Compound & Case & Functional & Remark & ΔG‡ of the first step (concerted Ga–O formation and Ga–As cleavage) measured from the separated reactants at 25 °C [kJ/mol] \\
\hline
the aqueous cleavage of the Ga-As bond of Ga(OH)2(H2O)-AsH2 (a cluster model of GaAs) by OH⁻ & no further explicit waters, etchant at 1 mol/L, hydrolysis & LC-ωPBE-D3(BJ)/SMD//B3LYP-D4 & this method missed its lab check; includes the metal's uptake of water; the metal may hold too few waters; with so few waters the separated reactants lie too high, so the etchant seems too reactive & 6.9 \\